DFT results

Calculations on CuBO₂ (P2₁/c) with DFT (PBEsol) yield a mean distance from the Cu site to its 4 nearest neighbours of 2.103 Å.

With DFT (PBE), we obtain for Ti8BiO7 (Cmmm) (-1.2% biaxial strain in the (001) plane) a density of states within about 0.4 eV of the Fermi level of 0.545 states/eV per atom, a spin polarisation near the Fermi level of 8.25 %, a largest spin moment on one atom of 0.149 μB, an energy relative to the unstrained cell of 3.752 meV/atom and a mean in-plane stress, positive in tension of -3.942 GPa.

Calculations on ordered YSc₀.₅In₀.₅N₂ (C2/m) (-1.2% strain applied along the [001] axis) with PET-MAD-S 1.6+D3(BJ) (machine-learned potential) yield an energy relative to the unstrained cell of 1.635 meV/atom and a uniaxial stress, positive in tension of -3.323 GPa.

Calculations on ZrMoCo6 (Pmm2) with SevenNet-l3i5 (machine-learned potential) yield a formation energy of -0.12 eV per atom.